| crystal | theory | result |
|---|---|---|
| hexagonal Hf(10-11) deposited on hexagonal Sc5Ge3(10-10) | r2SCAN+rVV10 | ideal work of separation (W_sep) 3.11 J/m2; d_min (film–substrate) 2.72 Å; contact potential V_c -0.64 eV |
| hexagonal LiPd(10-10) deposited on orthorhombic ZrTe5(010) | r2SCAN+rVV10 | ideal work of separation (W_sep) 1.29 J/m2; d_min (film–substrate) 2.57 Å; contact potential V_c 0.09 eV |
| perovskite GdScO3(001) deposited on PbFCl-type CaHBr(001) | r2SCAN+rVV10 | ideal work of separation (W_sep) 0.21 J/m2; d_min (film–substrate) 2.42 Å; interface dipole -0.29 eV |
| Pm-3m BaSnO3(100) on Cmce LaOS(201) | r2SCAN+rVV10 | ideal work of separation (W_sep) 1.64 J/m2; d_min (film–substrate) 1.94 Å; interface dipole -0.30 eV |